Calculated properties

When the etch step (*Ge)GeF3 + HF(g) + HF(g) → *GeH + GeF4(g) + HF(g) (HF breaking the last Ge-Ge back bond, with a second HF as the proton's relay; once the site has reacted with 2 HF) on H-Ge(111) surface with each top Ge atom singly terminated (1.25 nm² supercell) is calculated with r2SCAN+rVV10 (remark: may include the relief of strain in an etched pit; other bonds change too; the product probably lies well above its usual form), the vibrational zero-point energy of the separated products relative to that of the separated reactants is -0.03 eV.
We ran r2SCAN+rVV10 on the etch step CF3I(g) → CF2 (on 1 Al) + F (on 1 Al) + I (on 1 Al), where the CF2 is held only through its F, with no bond from its C to the surface (CF3I breaking its C-I bond) on unpassivated AlN(101̄0) surface (0.93 nm² supercell) (remark: a far lower form of the product probably exists) and found that its ΔE_ZPE for forming the product from the separated reactants is -0.11 eV.
We ran r2SCAN+rVV10 on the etch step H2O2(g) → H2O (near the surface, with no covalent bond to it) + O (on the site's neighbour Si and a further Si), with the surface's Si-Si and P-Si parted (the first reaction of H2O2 near the Si-Si back bond of (*Si)2(*SiH)SiH; doped with P; P in place of a subsurface Si, two bonds from the site) on (100) silicon with a 2×1 dimer reconstruction and every dimer atom singly H-terminated (1.18 nm² supercell) (remark: a state is metallic, and so sensitive to the k-mesh; for very heavy doping, and the dopant's effect is uncertain by about 0.1 eV) and found that its ΔE_ZPE for forming the product from the separated reactants is 0.00 eV.
We ran r2SCAN+rVV10 on the reaction O-Sb(NMe2)2* + H2O → O-Sb(NMe2)(OH)* + HNMe2 (co-reactant's ligand exchange; following O-H* + Sb(NMe2)3 → O-Sb(NMe2)2* + HNMe2; the grafted Sb is bonded to one O of the surface) on SiO₂(101) surface (α-cristobalite) bearing 4.9 OH/nm² as single silanols (surface cell area 1.63 nm²) (remark: other bonds change too) and found that its zero-point vibrational contribution to the energy of reaction, from isolated reactants to isolated products is 0.06 eV.
When the reaction C(CH3)3* → H* + CH2C(CH3)2(g) (β-hydride elimination; the group's β H atom goes to the Ga atom that bore the alkyl) at two bonded surface atoms (Ga-C(CH3)3 and bare As) on otherwise uncovered (110) surface of GaAs (surface cell area 1.35 nm²) is calculated with r2SCAN+rVV10 (remark: the surface rearranged as it relaxed), the ZPE(separated products) − ZPE(initial state) is -0.18 eV.
When the reaction O-H* + Ge(OMe)4 → O-Ge(OMe)3* + MeOH (first ligand exchange) on α-Al₂O₃(0001) bearing 15.3 bridging OH per nm² (hydroxylated) (1.37 nm² surface cell) is calculated with r2SCAN+rVV10, the vibrational zero-point energy of the separated products relative to the separated reactants is -0.05 eV.
We ran r2SCAN+rVV10 on the etch step (*N)SiF3 + HF(g) + H2O(g) → *NH + H2O(g) + SiF4(g) (HF breaking the last Si-N back bond, with H2O as the proton's relay; once the site has reacted with 2 HF) on amorphous Si3N4 with 4.3 NH2 and 4.3 NH per nm² (at the Si that starts bonded to F at 1.57, F at 1.58, F at 1.59 and N at 1.68 Å, whose 1.68 Å bond breaks, 1.16 nm² cell) (remark: its edge-sharing tetrahedra may be unusually reactive; one patch of a glass that a learned potential made; one site of one small amorphous model; the reference surface relaxed to a lower form; the surface is metastable, as it has a lower form) and found that its vibrational zero-point energy of the separated products relative to that of the separated reactants is 0.09 eV.